compound, symmetry, case, functional, remark, result, expt.
SnGeS4, I41/a, "sheet, 1 layer", DFT-LDA, -, electron affinity 4.63 eV, -
ordered Zr₀.₅Ti₀.₅S, P4mm, "(110) facet, 4.9 Å film", RPBE, doubtful: it includes the strain energy of another functional's geometry, surface energy 0.10 J/m², -
Ti₂PBr, P6̄m2, -, DFT (PBE), without LO-TO splitting, top optical phonon 371 cm⁻¹, -
ordered Hf₀.₂₅Ti₀.₇₅O₂, Immm, -, DFT-LDA, doubtful: it includes the strain energy of another functional's geometry, energy of mixing from TiO2 and HfO2 in the P42/mnm structure 18.48 meV/atom, -
Fe2CoPd, Cmcm, "(001) surface, 6.1 Å film", optB88-vdW, -, net moment 2.00 μB per atom, -
niobium tungsten titanium oxide NbWTi₂O₈, Immm, -, DFT (PBE), doubtful: it includes the strain energy of another functional's geometry, energy of formation -2.58 eV per atom, -
AuAl, P21/m, "(010) surface, 5.2 Å film", DFT (PBEsol), doubtful: it includes the strain energy of another functional's geometry, surface energy 1.16 J/m², -
Ga₄AlPAs₄, Imm2, -, MACE-MPA-0 (machine-learned potential), -, lowest optical phonon at the zone centre (negative if imaginary) 61.47 cm⁻¹, -
As₂S₃, C2/m, -, PBE+D3(BJ), -, mean distance from S to its 3 nearest neighbours 2.499 Å, -
zinc-blende CuBr, -, "(110) facet, 4.0 Å film", HSE06 hybrid DFT, -, calculated smallest direct gap 2.982 eV, "bulk CuBr (zinc blende, F-43m): band gap = 3.07 eV (0 K, direct)"
ordered In₀.₅Al₀.₅N, Pna2₁, "(100) facet, 8.6 Å film", PET-OMAD-S+D3(BJ) (machine-learned potential), -, surface energy 2.13 J/m², -
Ba2SnPbO6, I4/m, "(100) surface, 8.9 Å film", PBE0@PBE, "doubtful: differences from other cells or methods may come from unequal k-meshes, smearings or other settings", calculated band gap 2.47 eV, -